LaVNiP2 [I-4m2], Sr incorporated on the La sublattice, 1 in every 5 substituted by r²SCAN → substitutional energy 0.7 eV
Ca2LaAl9 [R-3m], Ba incorporated on the La sublattice, 1 in every 4 substituted by vdW-DF3-opt2 (remark: doubtful: it includes the strain energy of another functional's geometry) → substitutional energy 0.8 eV
Sr3WO6 [R-3], Mo substituting for W (site 1 of 2), 1 in 4 by PBEsol → substitutional energy 1.0 eV
AgInTe2 (silver indium telluride) [Pna2_1], Cd incorporated on the In sublattice, 1 in every 8 substituted by r²SCAN → substitutional energy 0.5 eV
In7P6As [Imm2], S substituting for P (site 3 of 3), 1 in 12 by r²SCAN+rVV10 (remark: doubtful) → substitutional energy 0.1 eV
Ca2Rh3P [R-3m], Pd incorporated on the Rh sublattice, 1 in every 12 substituted by r²SCAN+rVV10 → substitutional energy -0.2 eV
Co2Al5 [P6_3/mmc], Ti incorporated on the Al sublattice (next to 6 Al and 6 Co), 1 in every 20 substituted by WC (remark: doubtful: it includes the strain energy of another functional's geometry) → substitutional energy 0.2 eV
Y2ScAg [P4/mmm], Cd incorporated on the Sc sublattice, 1 in every 8 substituted by HSE06 → substitutional energy -0.9 eV
Hf5N4 [R-3m], O incorporated on the N sublattice (site 2 of 2), 1 in every 16 substituted by vdW-DF-cx (remark: doubtful: it includes the strain energy of another functional's geometry) → substitutional energy -1.0 eV
TiWPt2Si4 [P4/mmm], Ta substituting for Ti, 1 in 4 by vdW-DF3-opt1 → substitutional energy 0.8 eV
NbVSb4 [Cm], W incorporated on the Nb sublattice, 1 in every 6 substituted by r²SCAN → substitutional energy 1.6 eV
SnSb2Te4 [R-3m], Tl incorporated on the Sn sublattice, 1 in every 4 substituted by HSE06 (remark: doubtful: it includes the strain energy of another functional's geometry) → substitutional energy 0.2 eV